Calculated properties

Y2ScInN4 [I4/mmm]; r²SCAN; mass per unit volume 6.067 g/cc; mean NN distance 2.329 Å
Zr₆Fe₁₆Si₇ [Fm3̄m, no. 225]; PBE; atomic volume 12.9 Å3/atom
AgScSe₂ [P4/mmm, no. 123]; PBE; atomic volume 21.5 Å3/atom
ReMoS4, sheet; rSCAN; N(E) within ~0.2 eV of EF 0.560 states/eV per atom
Hf₃NbO₈ [Amm2, no. 38], +2.25% biaxial strain parallel to (001); PBE; unit-cell edge length a 3.677 Å; b-axis length 7.352 Å; c 10.35 Å; mass per unit volume 8.976 g/cc; mean NN distance 2.076 Å; minimum distance from O to its nearest neighbors 2.054 Å
Ba₂TiNbS₆ [P3̄m1, no. 164]; LDA (remark: doubtful: it includes the strain energy of another functional's geometry); formation energy from the elements -1.78 eV atom⁻¹
GeCrTe3, sheet, +3.6% biaxial strain in its plane; revPBE; net magnetization 0.60 μ_B/atom
RuPt2Ni [P4/mmm], -1.2% uniaxial strain along [110]; PBEsol; average Poisson strain 0.331 %
WMoS₂Se₂ [P6̄m2, no. 187], +2.4% biaxial strain parallel to (0001); GFN1-xTB (tight binding) (remark: doubtful: it relaxed to a cell whose proportions differ from the given one's by over 8%; without LO-TO splitting); highest optical phonon frequency at Γ 384 1/cm
Ge₃Sc₂Se₃Te₃ [C2/m, no. 12]; PBE; atomic volume 26.2 Å3/atom
Na₂Sb₂TeSe₃ [Pm, no. 6]; GW (G0W0 from PBE); computed band-gap energy 1.19 eV
anatase-type tin dioxide [I4₁/amd, no. 141], +2.4% biaxial strain parallel to (001); revPBE+D3(BJ); mh* (harmonic average over directions) 2.631 m₀; E(ε) − E(0) 10.71 meV/atom; average in-plane stress (σxx + σyy)/2 (tensile > 0) 4.997 GPa